- Y-doped polar orthorhombic Hf0.25Zr0.75O2 (Pca2₁) with Y on 6.25% of cation sites and charge-compensating vacancies on 1.56% of O sites, fully relaxed, single Zr23Hf7Y2O63 SQS: r2SCAN+rVV10 crystal volume per cation-sublattice site 34.06 Å^3, mean polar displacement of the anions from their fluorite sites 0.272 Å
- ZrO2 (Pca2₁), coherent (nucleation-free) switching with polar-spacer role reversal, (101) film, -2% biaxial strain: r2SCAN+rVV10 volume per cation site at the transition state 34.46 Å^3, theoretical electronic band gap (at the transition state) 4.71 eV
- polar orthorhombic (Pca21) Hf0.5Zr0.5O2 with Ba on 3.12% of the cation sites and compensating vacancies on 1.56% of the O sites, (111) film at -3% biaxial strain, one quasi-random Zr16Hf15BaO63 cell, lowest unconstrained path found for polarization reversal in 32 formula units: r2SCAN+rVV10 volume per cation site at the transition state 32.69 Å^3, theoretical electronic band gap (at the transition state) 4.30 eV
- wurtzite-type AlN with boron substituted on 4.17% and lutetium on 4.17% of the cation sites, zero stress, one Al44B2Lu2N48 SQS supercell, coherent switching path through the planar layered-hexagonal structure: r2SCAN+rVV10 volume per cation site at the transition state 19.68 Å^3, lattice parameter ratio c/a of the transition-state structure 1.292, theoretical electronic band gap (at the transition state) 3.38 eV
- polar o-ZrO2 with 12.5% of the cations replaced by Ti, biaxially strained (-2%) (111) film, single Zr28Ti4O64 SQS, coherent polarization reversal through the tetragonal structure: r2SCAN+rVV10 (remark: the tetragonal structure is distorted) volume per cation site at the transition state 33.11 Å^3, theoretical electronic band gap (at the transition state) 3.60 eV
- Ga,V-codoped polar orthorhombic ZrO2 (Pca2₁) with 3.12% Ga and 3.12% V on the cation sites, stress-free, single Zr30GaVO64 special quasirandom structure, lowest-barrier path found without constraints for polarization reversal in 32 formula units: r2SCAN+rVV10 volume per cation site at the transition state 33.91 Å^3, theoretical electronic band gap (at the transition state) 2.43 eV
- BeO (wurtzite), Zn content 25% of cation sites, fully relaxed, single Be36Zn12O48 SQS: r2SCAN+rVV10 crystal volume per cation-sublattice site 15.80 Å^3, c/a ratio 1.619, average internal structural parameter u 0.3786
- wurtzite GaN with Gd on 33.3% of the cation sites, (0001) film at -1% biaxial strain, one quasi-random Ga32Gd16N48 cell, lowest unconstrained path found for polarization reversal in 48 formula units: r2SCAN+rVV10 (remark: 4f levels left out) volume per cation site at the transition state 27.03 Å^3, lattice parameter ratio c/a of the transition-state structure 1.631, theoretical electronic band gap (at the transition state) 1.91 eV
- polar o-Hf0.5Zr0.5O2 co-doped with cation-site Sc (6.25%) and anion-site H (3.12%), fully relaxed, single Hf15Zr15Sc2O62H2 SQS: r2SCAN+rVV10 crystal volume per cation-sublattice site 33.42 Å^3, mean polar displacement of the anions from their fluorite sites 0.282 Å
- cation-deficient rocksalt ZnO with 2.08% Hf and 2.08% compensating vacancies on the cation sublattice, fully relaxed, single Zn46HfO48 SQS: r2SCAN+rVV10 crystal volume per cation-sublattice site 19.36 Å^3
- antipolar orthorhombic (Pbca) HfO2 doped with 6.25 cat.% Sn, film constrained in plane to the (001) net of the polar phase, biaxially strained by +2%, own lowest-energy orientation, alloy modeled by one Hf30Sn2O64 SQS: r2SCAN+rVV10 crystal volume per cation-sublattice site 33.56 Å^3, in-plane film stress, averaged over the two in-plane directions (tensile > 0) 8.1 GPa
- calcium-doped ZnS, rocksalt phase, doping level 50% of cation sites, fully relaxed, single Zn24Ca24S48 SQS: r2SCAN+rVV10 crystal volume per cation-sublattice site 40.30 Å^3